Computed values

At the HSE06@PBE level, a thin (11-20)-oriented layer of CdZn₃S₄ (about 8 Å thick (on the ordered crystal's own axes), with Se for the outermost S) shows an ionization energy of 6.87 eV.